{"compound": "Hf2ZrSe6", "space_group": "C2/m", "method": "PBE+D3(BJ)", "E_form [eV/atom]": -1.34}
{"compound": "R8 Ge", "space_group": "R-3", "system": "(11-20) facet, film thickness: 17.5 Å, termination: H", "method": "DFT (LDA)", "remark": "doubtful", "WF [eV]": 3.88}
{"compound": "wurtzite AlN", "space_group": "P6_3mc", "system": "(11-20) facet, t_film = 4.7 Å", "method": "DFT-PBE", "E_vac − E_VBM [eV]": 5.35, "measured": "AlN (P63mc): ionisation energy 9.5 eV (air-exposed epitaxial film, unchanged after sputter and anneal, synchrotron ARUPS)"}
{"compound": "ordered Ga0.5Al0.5Sb", "space_group": "R3m", "system": "(11-20) facet, t_film = 4.4 Å", "method": "DFT (LDA)", "electron affinity [eV]": 3.92}
{"compound": "Au2Bi", "space_group": "Fd-3m", "system": "Ga substituting for Bi, 1 in 8", "method": "DFT-PBE", "unit cell dimension a [Å]": 8.056, "average nearest-neighbor distance at the 16-coordinate dopant site [Å]": 3.355, "volumetric strain based on volume per atom [%]": -0.943}
{"compound": "B4 MgO", "system": "Mg_{i} (q = 0), supercell size: 36 atoms, chemical potential limit: Mg-rich", "method": "DFT-PBEsol", "E_form [eV]": 4.65}
{"compound": "Na2CuTiS4", "space_group": "P-6m2", "method": "DFT (r2SCAN)", "electronic DOS in a window of about ±0.4 eV centered on the Fermi energy [states/eV per atom]": 0.516}
{"compound": "La2Sc8AlInN12", "space_group": "C2/m", "method": "mBJ", "average electron effective mass [m₀]": 0.53}
{"compound": "ScAlN2", "space_group": "P3m1", "system": "Si substituting for Al (site 2 of 3), 16.7% Si", "method": "hybrid DFT (HSE06)", "remark": "doubtful", "net spin magnetic moment per cell [Bohr magnetons]": 0.498, "maximum site-projected spin moment [Bohr magnetons]": 0.109}
{"compound": "tetragonal ZrO2", "system": "(100) facet, t_film = 5.4 Å", "method": "LAK", "electron affinity [eV]": 1.98, "measured": "ZrO2 (phase not stated): electron affinity 2.4 eV"}
{"compound": "MoW3Se6Te2", "system": "two-dimensional crystal", "method": "DFT (r2SCAN)", "remark": "doubtful", "E_vac − E_VBM [eV]": 4.99}
{"compound": "chalcopyrite MgSiN2", "system": "(110) facet, t_film = 11.4 Å", "method": "MACE-MPA-0 (machine-learned potential)", "surface energy [J/m^2]": 2.26}
{"compound": "ZnO", "space_group": "Immm", "system": "at a (110) biaxial strain of -1%", "method": "DFT-PBE", "calculated largest eigenvalue gap in the neighborhood of the Fermi level [eV]": 0.778, "calculated gap between the highest occupied and lowest unoccupied levels [eV]": 0.778, "measured": "unstrained ZnO (hexagonal): band gap 3.3 eV (4 K, direct)"}
{"compound": "YSc3O6", "space_group": "R3", "system": "Sn_{Sc} (site 1 of 3), sublattice concentration 1/12", "method": "DFT (LDA)", "remark": "doubtful: it includes the strain energy of another functional's geometry", "energy of substitution [eV]": 7.26}
{"compound": "LiNbO3-type LiTaO3", "system": "V_{Li} (q = 0), calculated in a cell of 40 atoms", "method": "DFT-PBE", "net spin magnetic moment per cell [Bohr magnetons]": 1, "maximum site-projected spin moment [Bohr magnetons]": 0.115}
{"compound": "CaAgAs", "space_group": "P-62m", "method": "PET-MAD-S 1.6 (machine-learned potential)", "highest Gamma-point phonon wavenumber of the calculated cell [cm^-1]": 238.6}
{"compound": "CdHgSTe", "space_group": "P3m1", "system": "biaxially strained by +0.8% in the ordered crystal's own (0001) plane", "method": "DFT-PBEsol", "calculated gap between the highest occupied and lowest unoccupied levels [eV]": 0.000, "calculated largest eigenvalue gap in the neighborhood of the Fermi level [eV]": 0.299}
{"compound": "InSbSeTe2", "space_group": "R3m", "method": "PBE+D3(BJ)", "unit cell dimension a [Å]": 4.188, "unit-cell parameter c [Å]": 28.61, "ρ [g/cm^3]": 6.542, "average distance from each atom to its closest neighbor [Å]": 2.928, "mean interlayer d-spacing [Å]": 9.538}
{"compound": "AuAsP2Se7", "space_group": "C2", "system": "two-dimensional crystal, 1-layer", "method": "PBE+D3(BJ)", "average electron effective mass [m₀]": 0.25}
{"compound": "Co4Pd3", "space_group": "C2/m", "method": "DFT-PBEsol", "maximum site-projected spin moment [Bohr magnetons]": 1.851}
{"compound": "Ir2P", "system": "(111) film, about 10 Å thick, with Ru for the outermost Ir", "method": "DFT-PBE", "WF [eV]": 4.59}
{"compound": "LiMg7", "space_group": "P-6m2", "system": "Zr_{Li}, dopant: Zr, 25%", "method": "DFT (r2SCAN)", "unit cell dimension a [Å]": 6.354, "unit-cell parameter c [Å]": 5.093, "average nearest-neighbor distance at the 12-coordinate dopant site [Å]": 3.147, "volumetric strain based on volume per atom [%]": 0.734}
{"compound": "LiY3S3Se2", "space_group": "P-62m", "method": "MACE-MPA-0 (machine-learned potential)", "Hill shear modulus [GPa]": 4.99, "VRH-averaged elastic modulus E [GPa]": 14.36, "C11 [GPa]": 53.15, "C12 [GPa]": 46.17, "C13 [GPa]": 24.19, "C33 [GPa]": 54.57}
{"compound": "CoAg", "space_group": "R-3m", "method": "DFT (r2SCAN)", "electronic DOS in a window of about ±0.2 eV centered on the Fermi energy [states/eV per atom]": 0.537, "mean Fermi velocity ⟨vF⟩ [10⁵ m/s]": 5.466, "DOS spin polarization near EF [%]": -51.32, "maximum site-projected spin moment [Bohr magnetons]": 2.062}
{"compound": "RbKS3", "space_group": "Cmc2_1", "system": "(100) facet, t_film = 14.7 Å", "method": "DFT-PBEsol", "electron affinity [eV]": 3.30}
{"compound": "EuO", "space_group": "Fm-3m", "method": "DFT-PBEsol", "magnetic moment [μB/atom]": 3.44, "measured": "saturation moment per atom 3.5 μB (rock salt, low-temperature limit)"}
{"compound": "pyrite-type SnO2", "space_group": "Pa-3", "system": "Fe substituting for Sn, 1 in 8", "method": "DFT-PBE", "remark": "doubtful", "energy of substitution [eV]": 2.36}
{"compound": "tetragonal HfO2", "system": "(100) facet, t_film = 7.1 Å", "method": "DFT-PBEsol", "average distance from each atom to its closest neighbor [Å]": 2.000, "slab thickness between the outermost nuclei [Å]": 5.630, "closest atom–atom distance [Å]": 1.983}
{"compound": "Au4NI", "space_group": "I-4m2", "system": "(100) surface, 3.6 Å film", "method": "DFT-PBEsol", "remark": "doubtful: the gap is so narrow that the bands may be crossed or inverted", "calculated band gap Eg [eV]": 0.14}
{"compound": "B2 IrAl", "space_group": "Pm-3m", "system": "Cd_{Al}, sublattice concentration 1/16", "method": "DFT-PBEsol", "energy of substitution [eV]": 2.33}
{"compound": "ordered In0.75Ga0.25Se", "space_group": "Cm", "system": "two-dimensional crystal, number of layers: 2", "method": "PBE+D3(BJ)", "remark": "doubtful", "electron affinity [eV]": 4.44}
{"compound": "GaAl3P2As2", "space_group": "Pm", "method": "DFT-PBEsol", "calculated largest eigenvalue gap in the neighborhood of the Fermi level [eV]": 1.203, "calculated gap between the highest occupied and lowest unoccupied levels [eV]": 1.203}